Computed values

Compound	Symmetry	Case	Method	Remark	Defect formation enthalpy ΔHf [eV]
Si₆Ta₂Zr	#21	V(Ta)×, 36-atom cell, from the pure elements	SCAN	doubtful: it includes the strain energy of another functional's geometry	4.16
rock salt NaCl	#225	V(Na)×, 32-atom cell, Na-rich	PBEsol+D3(BJ)	-	5.40
indium(II) sulfide	#160	V(In)× (site 1 of 2), 28-atom cell, S-rich	PBE+D3(BJ)	-	1.64
O₄TaTi	#65	Ti(Ta)×, 24-atom cell, from the pure elements	MACE-MPA-0 (machine-learned potential)	-	-1.48
STAS (Al₃O₁₄Si₂Sr₃Ta)	-	V(O)× (next to 1 Al and 1 Ta), 46-atom cell, from the pure elements	DFT-LDA	doubtful: it includes the strain energy of another functional's geometry	6.85
Ge11Si4C	Pm	neutral Si vacancy (site 1 of 4), 32-atom cell, from the pure elements	DFT (PBE)	-	1.99
Ge₂HfO₈Zr	#82	V(Ge)× (site 2 of 2), 24-atom cell, from the pure elements	DFT (PBE)	-	10.46
LaPd2Ga3	P6/mmm	neutral La vacancy, 36-atom cell, from the pure elements	DFT (PBEsol)	-	4.40
Al2NP	R-3m	neutral Al-on-P antisite, 28-atom cell, from the pure elements	DFT (PBEsol)	-	0.84
AsNaZn	#129	Na(As)×, under +2.25% of biaxial strain in the (001) plane, 24-atom cell, from the pure elements	DFT (r2SCAN)	doubtful: it includes the strain energy of another functional's geometry	3.28
elemental selenium	#152	Hᵢ×, under -1% of biaxial strain in the (0001) plane, 27-atom cell, from the pure elements	SevenNet-l3i5+D3(BJ) (machine-learned potential)	-	0.54
ordered Zr₀.₅Ti₀.₅Si	#26	V(Zr)×, 32-atom cell, from the pure elements	MACE-MPA-0 (machine-learned potential)	-	3.51
MgZnO2	P-4m2	neutral H interstitial, 32-atom cell, from the pure elements	PBE+D3	doubtful: it includes the strain energy of another functional's geometry	1.88
As₃Bi₂Br₃In₂	-	V(Br)× (site 1 of 3) in a sheet, 20-atom cell, from the pure elements	rVV10	-	2.26
Pb₄SSe₂Te	#25	Te(S)×, 32-atom cell, from the pure elements	optB88-vdW	-	0.48
15R-carborundum	-	Cᵢ×, 40-atom cell, C-rich	PBE+D3(BJ)	doubtful: it includes the strain energy of another functional's geometry	6.45
lanthanum aluminium oxide	#74	Hᵢ×, 40-atom cell, from the pure elements	DFT (r2SCAN)	doubtful: it includes the strain energy of another functional's geometry	3.69
Al₂AsGa₂N₃	#156	V(Ga)× (next to 1 N), 32-atom cell, from the pure elements	DFT (PBE)	-	-2.21
A15 niobium-three-tin	-	V(Sn)×, 32-atom cell, Sn-rich	PET-MAD-S 1.6 (machine-learned potential)	-	4.31
Cd₂IP	#156	V(Cd)× (4-fold site), 36-atom cell, from the pure elements	DFT-LDA	doubtful: it includes the strain energy of another functional's geometry	1.22
ordered Sn₀.₂Si₀.₈C	#8	V(Si)× (site 3 of 4), 30-atom cell, from the pure elements	DFT-LDA	doubtful: it includes the strain energy of another functional's geometry	8.12
Cu₂LiP₂	#139	P(Li)×, 25-atom cell, from the pure elements	vdW-DF-C09	doubtful: it includes the strain energy of another functional's geometry	3.21
HfN₅Ti₂Zr₂	#8	V(Zr)× (site 2 of 2), 30-atom cell, from the pure elements	DFT (r2SCAN)	-	2.45
Br₄CsKPd	#47	V(Br)×, 28-atom cell, from the pure elements	DFT (r2SCAN)	doubtful: it includes the strain energy of another functional's geometry	2.20